We ran r²SCAN on the Sc-Ni-Rh-Al compound ScNiRhAl (F4̄3m, No. 216) and found that its formation energy is -0.8 eV/atom.

We ran r²SCAN on the Ba-Sr-Au-In compound Ba₃Sr₃AuIn₂ (P6̄2m, No. 189) and found that its formation energy is -0.4 eV/atom.

We ran r²SCAN on Ba₂RhF₈ (barium rhodium fluoride) (C2/m, No. 12) and found that its formation energy is -3.1 eV/atom.

We ran r2SCAN+rVV10 on Ba₃Ag₂Sb₄ (barium silver antimonide) (C2/m, No. 12) and found that its formation energy is -0.9 eV/atom.

When the Mg-Ir-Zn compound Mg₄Ir₃Zn (I4/mmm, No. 139) is calculated with r²SCAN, the formation energy is -0.3 eV/atom.

We ran r²SCAN on TiMoCu (P4/nmm) and found that its formation energy is -0.2 eV/atom.

When the Sc-Cu-Sn compound ScCu₄Sn (F4̄3m, No. 216) is calculated with r²SCAN, the formation energy is -0.2 eV/atom.

When BaAs₃ (barium arsenide) (P2₁/c, No. 14) is calculated with r2SCAN+rVV10, the formation energy is -0.8 eV/atom.

We ran r²SCAN on KZnAlF₆ (potassium zinc aluminum fluoride) (Pnma, No. 62) and found that its formation energy is -3.3 eV/atom.

We ran r²SCAN on the La-Pt-Sn compound LaPt₄Sn₂ (I4/mcm, No. 140) and found that its formation energy is -0.8 eV/atom.

When AuIn₂S₃Cl (R3̄m, No. 166) is calculated with r²SCAN, the formation energy is -0.7 eV/atom.

When Ag₂WO₂F₄ (Pbcn, No. 60) is calculated with r²SCAN, the formation energy is -2.0 eV/atom.